Simulation summary

At the ωB97M-V/SMD//B3LYP-D4 level, the aqueous cleavage of the Sn-O bond of Sn(OH)3-OSn(OH)3 (a cluster model of SnO2) by H2O2 (keeping its O-O bond) (3 further explicit waters, etchant at 1 mol/L, a path on which the metal first binds the new group) (remark: this method missed its lab check; includes the metal's uptake of water; the metal may hold too few waters; forms with a further bridge, which can be much lower, were left out) shows an electronic energy of the second transition state relative to the separated reactants (H transfer) of -149.2 kJ/mol, an electronic energy of the second intermediate relative to the separated reactants (with the bond whole and a new group other than water on the metal) of -165.3 kJ/mol and an electronic energy of the product complex relative to the separated reactants of -131.1 kJ/mol.
At the r2SCAN meta-GGA level, an O atom (bonded to 3 In; 3.32 Å from the defect) at an O vacancy with one H 3.1 Å away (charge -1; as H on metal; the missing O was bonded to 4 In; the metals nearest to the vacant site are In at 1.7 Å, In at 1.9 Å, In at 2.2 Å, In at 3.1 Å and In at 3.7 Å) in amorphous multicomponent oxide with In, Ga and Zn cations in a mole ratio of 10:1:1 (remark: not checked against measurements; a learned potential made the glass; it may ionize in a larger cell; metals trap two of the electrons, and in HSE06 such forms are almost never as stable as charge +1; without the cell's charged background, about 0.2 eV higher per unit of positive charge; with the core hole its sign may differ) shows an initial-state O 1s binding-energy shift (relative to its element's mean in the defect-free film) of -0.14 eV and an initial-state O 1s binding-energy shift (relative to the same atom without the defect) of -0.14 eV.
According to r²SCAN ΔSCF on r²SCAN+rVV10 geometries, a surface W atom (bonded to H and 10 W, and to C and Al of the adsorbate; 0.1 Å above the adsorbate-free surface's top heavy atom) beside intact adsorbed AlEt3 on adsorbate-free W(110) (coverage 0.88 × 10¹⁴ cm⁻²) (remark: its lab check passed, but had no case like this; at best metastable, as a reacted form is lower) has a core-level W 4f7/2 binding energy (from the Fermi level, calibrated to one measured line) of 31.24 eV, a core-level W 4f7/2 binding-energy shift (relative to the substrate's own line) of -0.15 eV, an initial-state part of the W 4f7/2 shift (relative to the substrate's own line) of 0.00 eV and a final-state (screening) part of the W 4f7/2 shift (relative to the substrate's own line) of -0.15 eV.
At the r²SCAN with a full core hole level, an O atom (neighbours In at 2.07 Å (which has 5 O), In at 2.08 Å (5 O), In at 2.08 Å (6 O)) in non-crystalline In-Zn oxide of metal composition In:Zn = 5:1 (undefected host, quenched structure no. 6, broadening width 1 eV, energies corrected to reproduce the experimental peak in ZnO) (remark: not checked against measurements; a learned potential made the glass) shows a peak cross-section of the O K-edge absorption (1st of 3 peaks) of 1.09 Mb, a peak cross-section of the O K-edge absorption (2nd of 3 peaks) of 0.71 Mb and a peak cross-section of the O K-edge absorption (3rd of 3 peaks) of 0.47 Mb.
According to transition-state theory on RPBE//r²SCAN+rVV10, the etch step (*Ge)SiBr3 + HF(g) → *GeH + SiBr3F(g) (HF breaking the last Si-Ge back bond) on H-terminated Ge(111) (one H per surface Ge atom) (cell area 1.25 nm²) (remark: r2SCAN+rVV10 missed its lab check on barriers) has a log10 of the rate of crossing the barrier in s⁻¹ (from the gas at 1 Torr, per free site, 25 °C) of -27.3, a log10 of the rate of crossing the barrier in s⁻¹ (from the gas at 1 Torr, per free site, 250 °C) of -14.5 and a log10 of the rate of crossing the barrier in s⁻¹ (from the gas at 1 Torr, per free site, 600 °C) of -7.5.
According to r²SCAN ΔSCF on r²SCAN+rVV10 geometries, an N atom (in a molecule with no bond to the surface; bonded to 2 H and C; accepting an H bond from O) of intact adsorbed (3-aminopropyl)triethoxysilane on α-Al2O3 (0001) (hydroxylated, bridging OH: 15.3 nm⁻²) (coverage 0.73 × 10¹⁴ cm⁻²) (remark: not checked against measurements) has a core-level N 1s binding-energy shift (relative to N bonded to 2 H and C in gaseous APTES) of -0.70 eV, an initial-state part of the N 1s shift (relative to N bonded to 2 H and C in gaseous APTES) of 0.37 eV and a final-state (screening) part of the N 1s shift (relative to N bonded to 2 H and C in gaseous APTES) of -1.07 eV.
At the r2SCAN meta-GGA level, a Si vacancy with added 4 H near the interface of HfO2/SiO2 on Si(001) (3.0 Å into the Si from interface 1, the upper (001) face of Si against SiO2) (remark: one site in one model; not checked against measurements) shows a binding energy (positive if bound) relative to 4 free H atoms (Fermi level at the CBM of Si) of 12.08 eV.
According to r²SCAN-D4/SMD//B3LYP-D4, SiF3–N(CH3)2 + H2O (aqueous Si–N cleavage, SiCN cluster model) (microsolvated by 3 additional waters, in pure water, associative channel) (remark: this method missed its lab check) has a Gibbs energy of the product complex relative to the separated reactants (25 °C) of -107.7 kJ/mol.
At the rev-vdW-DF2 level, an ordered monolayer of the carboxylic acid C12H22O2 (R-COOH → RCOO* + H*, R = undec-10-enyl, H* on a surface anion) on adsorbate-free AlN(10-10) (packing density 3.24 molecules/nm², 1 per supercell) shows a number of gauche bonds in the tails of 0 per cell, a mean number of bonds to the surface of 2 per molecule and a mean bond length from the molecule's O to the surface's Al of 1.89 Å.
At the HSE06 hybrid DFT level, a Zn vacancy with added H near the interface of amorphous Al2O3 on ZnO(11-20) (2.3 Å into the ZnO from interface 1) (remark: one site in one model; this method missed its lab check) shows an isotropic O-17 hyperfine coupling of the atom with the most spin (charge state +2) of -49.6 MHz.
At the ωB97M-V/SMD//B3LYP-D4 level, the transition state in the aqueous oxidation of the Ge-Ge bond of Ge(GeH3)2(OH)-GeH3 (a cluster model of germanium) by H2SO5 (3 further explicit waters, etchant at 1 mol/L, its parts already together, one-step oxidation; at this point: 2 Ge-O bonds form, Ge-Ge breaks, O-O breaks and H transfer) (remark: probably too high, as this functional overestimates saddles with a long O-O bond) shows a Ge-Ge Wiberg bond order (bond to the leaving group) of 0.73, an intrinsic atomic orbital charge on the central Ge of 0.47 e, an intrinsic atomic orbital charge on the leaving Ge of 0.38 e and a Ge-O Wiberg bond order (forming bond) of 0.23.
According to DD-RSH-CAM, the Se_O defect in ZrHfO4 (No. 4) (ordered alloy, 2a site coordinated by 2 Zr, 1 Hf and 1 O at an average distance of 2.21 Å) has a transition level above valence band (+4/+2) of 1.98 eV, a transition level below conduction band (+4/+2) of 4.75 eV, a transition level above valence band (+2/0) of 2.77 eV and a transition level below conduction band (+2/0) of 3.95 eV.